When Fe<sub>Al</sub> in sapphire (aluminum oxide) (charge -2, spin 3/2, about C3 symmetry, nucleus: Al with 6 O at 1.83 to 1.99 Å, 3.38 Å from the atom with the most spin, mean of 3 alike) is calculated with r²SCAN on HSE06 geometries (remark: the isotropic part lacks core polarization), the isotropic ²⁷Al hyperfine coupling a is 0.40 MHz and the axial ²⁷Al hyperfine coupling b (A∥ = a + 2b) is 0.53 MHz.